Simulation summary

When the etch step (*O)2(*S)SiF + HF(g) + H2O(g) → (*O)2SiF2 + *SH + H2O(g) (HF breaking the Si-S back bond, with H2O as the proton's relay; S in place of one of the site's O neighbours) on hydroxylated α-cristobalite SiO2(101) (4.9 OH/nm², single silanols) (1.63 nm² cell) is calculated with r²SCAN+rVV10 (remark: not checked against measurements), the co-adsorption energy of both molecules before reaction (negative if bound) is -1.36 eV, the reaction energy (from the separated reactants to the separated products) is -0.14 eV, the reaction energy (from the separated reactants to the separated products, at the best site found) is -0.22 eV, the reaction energy (from the separated reactants to the adsorbed products, before desorption) is -0.63 eV and the desorption energy of the gaseous product is 0.49 eV.

When the etch step *HfF2 + *O + HF(g) + HF(g) → *HfF2-F + *O-H + HF(g) (HF splitting its H-F bond over HfF2 and O, with a second HF as the proton's relay) on fluorinated monoclinic HfO2(001), with 7.6 bridging F per nm² (1.06 nm² cell) is calculated with rev-vdW-DF2//r²SCAN+rVV10 (remark: not checked against measurements; the surface is metastable, as it has a lower form), the co-adsorption energy of both molecules before reaction (negative if bound) is -1.36 eV, the reaction energy (from the separated reactants to the separated products) is -1.43 eV, the reaction energy (from the separated reactants to the adsorbed products, before desorption) is -1.99 eV and the desorption energy of the gaseous product is 0.56 eV.

We ran rev-vdW-DF2//r²SCAN+rVV10 on the reaction N-BCl2* + NH3 + NH3 → N-BCl(NH2)* + NH3·HCl (co-reactant's ligand exchange; following N-H* + BCl3 → N-BCl2* + HCl; the grafted B is bonded to one NH of the surface) on NH2/NH-terminated β-Si3N4(0001) (6.0 NH2 nm⁻², 6.0 NH nm⁻²) (1.50 nm² cell) (remark: not checked against measurements) and found that its co-adsorption energy of both molecules before reaction (negative if bound) is -1.25 eV and its reaction energy (from the separated reactants to the adsorbed products, before desorption) is -1.40 eV.

We ran RPBE//r²SCAN+rVV10 on the etch step (*Si)2(*SiCl)SiCl + H2O(g) + H2O(g) → (*Si)2(*SiCl)Si(OH) + HCl(g) + H2O(g) (H2O replacing Cl, with a second H2O as the proton's relay) on Si(100)-(2×1):Cl with one Cl per dimer atom (1.18 nm² cell) (remark: not checked against measurements) and found that its co-adsorption energy of both molecules before reaction (negative if bound) is 0.65 eV, its reaction energy (from the separated reactants to the separated products) is 0.07 eV, its reaction energy (from the separated reactants to the adsorbed products, before desorption) is -0.11 eV and its desorption energy of both gaseous products is 0.17 eV.

When the etch step (*Ge)3GeH + HF(g) + H2O(g) → (*Ge)2GeHF + *GeH + H2O(g) (HF breaking the Ge-Ge back bond, with H2O as the proton's relay) on Ge(111) with a monolayer of H (one on each outermost Ge atom) (1.25 nm² cell) is calculated with RPBE//r²SCAN+rVV10 (remark: not checked against measurements), the co-adsorption energy of both molecules before reaction (negative if bound) is -0.19 eV, the reaction energy (from the separated reactants to the separated products) is 0.92 eV, the reaction energy (from the separated reactants to the adsorbed products, before desorption) is 0.88 eV and the desorption energy of the gaseous product is 0.04 eV.

We ran HSE06-D3(BJ)//r²SCAN+rVV10 on the etch step *Ga + *AsH + HF(g) + HF(g) → *Ga-F + *AsH-H + HF(g) (HF splitting its H-F bond over Ga and AsH, with a second HF as the proton's relay) on GaAs(110), with one OH on each top Ga and one H on each top As (1.35 nm² cell) (remark: not checked against measurements; the surface is metastable, as it has a lower form) and found that its co-adsorption energy of both molecules before reaction (negative if bound) is -1.75 eV, its reaction energy (from the separated reactants to the separated products) is 1.10 eV and its reaction energy (from the separated reactants to the adsorbed products, before desorption) is 0.55 eV.

When the etch step (*Ge)Ge(OH)3 + H2O(g) + H2O(g) → *GeH + Ge(OH)4(g) + H2O(g) (H2O breaking the last Ge-Ge back bond, with a second H2O as the proton's relay; once the site has reacted with 2 H2O) on Si0.5Ge0.5(100)(2×1) with one H per dimer atom (1.22 nm² cell) is calculated with RPBE//r²SCAN+rVV10 (remark: not checked against measurements; one random arrangement of the alloy), the co-adsorption energy of both molecules before reaction (negative if bound) is -0.52 eV, the reaction energy (from the separated reactants to the separated products) is -0.36 eV, the reaction energy (from the separated reactants to the adsorbed products, before desorption) is -0.25 eV and the desorption energy of both gaseous products is -0.12 eV.